DFT results

TaWMo₂C₄ [P3m1] (at 3 GPa) was studied in DFT (r2SCAN), where its unit-cell edge length a equals 2.936 angstrom, its lattice constant c equals 11.34 angstrom, its calculated density equals 11.86 g/cc, its mean nearest-neighbour distance equals 2.193 angstrom, its shortest center-to-vertex distance in the W coordination polyhedron equals 2.178 angstrom and its longest W–neighbour distance in the first coordination sphere equals 2.211 angstrom.